Simulation summary

Formula	Symmetry	Functional	Result
Ag2InF5	Immm	r2SCAN+D3(BJ)-ATM	formation energy per atom -1.97 eV/atom
monoclinic Sn3Sc2LuO6	C2/m	DFT (PBEsol)	aggregate compressional wave velocity VP 5.441 km/s; S-wave velocity of the polycrystalline material 2.842 km/s; Debye temperature from elastic constants 381.9 K